Computed values

Within PBEsol on rescaled r²SCAN geometries, an interstitial Br atom (Br_i) in AlN2Ti (space group I41/amd) (Br kicks out one N and occupies its site, Br2 partial pressure of 1 bar, neglecting compound formation) (remark: not checked against measurements; the small cell strains the interstitial, raising its energy) is found to have a base-10 logarithm of the solid solubility of bromine at 100 °C in atoms per matrix atom of -131.5, a base-10 logarithm of the solid solubility of bromine at 400 °C in atoms per matrix atom of -75.1 and a base-10 logarithm of the solid solubility of bromine at 800 °C in atoms per matrix atom of -48.9. A Cl atom (bonded to Al; one of 3 alike) of intact adsorbed AlCl3 on β-Si3N4(0001) carrying 6.0 F nm⁻² and 6.0 NH nm⁻² (0.67 nm⁻² coverage) was studied in HSE06 ΔSCF on r²SCAN+rVV10 geometries (remark: its lab check passed, but had no case like this), where its Cl 2p3/2 binding energy (referenced to the vacuum level of the adsorbate-free surface, calibrated to one measured line) equals 204.61 eV. Within r²SCAN+rVV10 on r²SCAN geometries, Ru interstitial in a-ZrSiO4 (charge state 0, averaged over the lowest-energy site in each cell) (remark: not checked against measurements; a learned potential made the glass) is found to have a solution energy with bulk ruthenium as the reference state of 3.13 eV and a solution energy relative to a free Ru atom of -3.54 eV. Within HSE06, N on O's site next to Y on Al's site in alpha-Al2O3 (space group R-3c) (charge 0, spin 1/2, about C1 symmetry, nucleus: O with 4 Al at 1.86 to 1.98 Å, 2.63 Å from the atom with the most spin) is found to have a ¹⁷O A-tensor eigenvalue of smallest magnitude of -7.59 MHz, a ¹⁷O principal hyperfine coupling constant (middle by magnitude) of -7.62 MHz, a ¹⁷O A-tensor eigenvalue of largest magnitude of -24.0 MHz and a core-polarization contribution to the ¹⁷O isotropic hyperfine coupling constant of 4.10 MHz.